Computed values

According to PBE+D3(BJ), ordered W0.25Mo0.75S2 (P-6m2) (+1.5% uniaxial strain along [11-20], other dimensions held) has a mean NN distance of 2.400 Å, a shortest Mo nearest-neighbour distance of 2.398 Å and a distance from Mo to its farthest first-shell neighbor of 2.408 Å.